With r2SCAN+rVV10, we obtain for LiCoF4 (P2_1/c) a net moment of 0.00 μB/atom. Calculations on TlCuCdS2 (I-4m2) with DFT-r2SCAN yield a net moment of 0.00 μB/atom. Calculations on Mn3O2(SO4)2 (P2_1/c) with DFT-r2SCAN yield a net moment of 0.00 μB/atom. Calculations on ordered Ba0.5Sr0.5HgO2 (R-3m) with DFT-HSE06 yield a net moment of 0.00 μB/atom.